Simulation summary

r2SCAN+D3(BJ) predicts that C6H4Br2O2S in Pc, no. 7 (+2% (001) biaxial strain) has an electron effective mass of 0.99 m_e.
DFT-PBEsol predicts that CaLa2Nb2O9 in I4/mmm has an electron effective mass of 0.41 m_e.
r2SCAN+D3(BJ) predicts that TiMo2S8 in P-3m1, no. 164 (remark: doubtful: the result may have an error that comes from the set-up or the analysis) has an electron effective mass of 1.27 m_e.
mBJ predicts that LiSr2AuO4 in P4/mmm, no. 123 (-1% (001) biaxial strain) has an electron effective mass of 1.40 m_e.
DFT (LDA) predicts that Li3BiSe4 in I-42m, no. 121 (remark: doubtful) has an electron effective mass of 0.59 m_e.
DFT-PBEsol predicts that Mg2Pb2ZnSe5 in Imm2, no. 44 has an electron effective mass of 0.56 m_e.
rev-vdW-DF2 predicts that Tl2SnF2Cl4 in C2/m, no. 12 (-2% (001) biaxial strain) has an electron effective mass of 0.78 m_e.
HSE12s gives YLa2O4Cl in P4/mmm, no. 123 an electron effective mass of 0.60 m_e.
hybrid DFT (HSE06) predicts that Mn2GeSe4 in I-42m (-0.8% uniaxial strain along [001]) has an electron effective mass of 0.61 m_e.
DFT-PBEsol gives Y6ScInN8 in P2/m, no. 10 (-0.8% uniaxial strain parallel to [100]) an electron effective mass of 0.21 m_e.
DFT-PBEsol gives CsRbZnH4 in Cmcm, no. 63 an electron effective mass of 0.35 m_e.
DFT-PBEsol predicts that Rb2InGaAs2O in Cm, no. 8 (at 1 gigapascals) has an electron effective mass of 0.15 m_e.
DFT (LDA) predicts that Pb5Se2I6 in C2/m has an electron effective mass of 0.45 m_e.
GLLB-SC gives BeTe in F-43m, no. 216 (+2.4% [110] uniaxial strain, lateral dimensions fixed) an electron effective mass of 0.37 m_e.
DFT (r2SCAN) gives Pb2SnTiO6 in Fm-3m, no. 225 (+1.5% (001) biaxial strain) an electron effective mass of 0.29 m_e.
TASK gives K3WO4F in P-43m, no. 215 (remark: doubtful) an electron effective mass of 6.96 m_e.